HfCuGe in Pnma | r2SCAN | imaginary dielectric function ε2 (interband only) at 3 eV: 14 | imaginary dielectric function ε2 (interband only) at 5 eV: 12
Ba₈SbP₃I₄ in R3̄m | r2SCAN+rVV10 | ⟨V_Bader⟩(Ba): 30.5 Å3 | ⟨V_Bader⟩(Sb): 55.8 Å3 | ⟨V_Bader⟩(P): 45.6 Å3 | ⟨V_Bader⟩(I): 55.9 Å3
dilead oxycarbonate in P2₁2₁2₁ | r2SCAN | elastic stiffness C11: 72.9 GPa | elastic stiffness C12: 7.9 GPa | elastic stiffness C13: 29.7 GPa | elastic stiffness C22: 18.5 GPa | elastic stiffness C23: 8.8 GPa | elastic stiffness C33: 69.5 GPa
RbZrS2F in P21/m | r2SCAN+rVV10 | ⟨V_Bader⟩(Rb): 26.4 Å3 | ⟨V_Bader⟩(Zr): 12.0 Å3 | ⟨V_Bader⟩(S): 32.4 Å3 | ⟨V_Bader⟩(F): 16.9 Å3
La₆AsO₁₂ in R3̄ | r2SCAN | DOS at EF: 0.48 per eV per atom
ordered Hg₀.₇₅Cd₀.₂₅Cl₂ in R3̄m | r2SCAN + SOC | valence-band spin splitting: 0.00 meV | valence-band linear Rashba/Dresselhaus spin-splitting coefficient: 0.00 eV Å | spin splitting ΔCB: 0.00 meV | spin-splitting parameter α of the conduction band: 0.00 eV Å
ordered BaTe₀.₇₅S₀.₂₅ in P2/c | r2SCAN+rVV10 | Vzz(S): -0.40 ×10²¹ V/m² | S quadrupolar asymmetry parameter ηQ: 0.36 | absolute value of the nuclear quadrupole coupling constant of sulfur: 0.663 MHz | S NQR frequency ν_NQR (highest line): 0.339 MHz
BNH₂F₂ in Cmc2₁ | r2SCAN+rVV10 | ⟨V_Bader⟩(B): 1.3 Å3 | ⟨V_Bader⟩(N): 12.0 Å3 | ⟨V_Bader⟩(H): 2.4 Å3 | ⟨V_Bader⟩(F): 13.6 Å3
strontium selenate in Cmce | r2SCAN | rigidity modulus: 21.6 GPa | modulus of elasticity in tension: 57.8 GPa | Poisson coefficient: 0.34 | D_calc: 4.09 g/cc | modulus of hydrostatic compression: 58.2 GPa | elastic anisotropy index Aᵁ: 7.6; vs observed: SrSeO4 (orthorhombic): density 4.25 g/cm³ (298 K)
Mn5PdS8 in F-43m | r2SCAN | imaginary dielectric function ε2 (interband only) at 3 eV: 9.1 | imaginary dielectric function ε2 (interband only) at 5 eV: 5.2
CrMnPd4Ga2 in P4/mmm | r2SCAN | ⟨V_Bader⟩(Cr): 11.0 Å3 | ⟨V_Bader⟩(Mn): 10.7 Å3 | ⟨V_Bader⟩(Pd): 17.2 Å3 | ⟨V_Bader⟩(Ga): 13.0 Å3
TaRuGe in P6̄m2 | r2SCAN | density of states at the Fermi energy including spin-orbit interaction: 0.47 per eV per atom
V3MoRh6 in P21/m | r2SCAN | V–Rh nearest-neighbor distance: 2.59 Å | nearest-neighbour Rh–Rh distance: 2.64 Å | V–Mo nearest-neighbor distance: 2.66 Å
Ba₂Pt₃O₈ in R3̄m | HSE06 | theoretical minimum vertical gap between the valence and conduction bands: 2.11 eV | theoretical band gap in the presence of spin-orbit coupling: 2.07 eV | theoretical Eg^dir (with SOC): 2.21 eV
Cu2Ag5Au5 in C2/m | r2SCAN | resistivity × MFP, worst axis: 11.7 ×10⁻¹⁶ Ω m²
FeRhPd₆ in P4/mmm | r2SCAN | ⟨V_Bader⟩(Fe): 10.7 Å3 | ⟨V_Bader⟩(Rh): 15.0 Å3 | ⟨V_Bader⟩(Pd): 15.2 Å3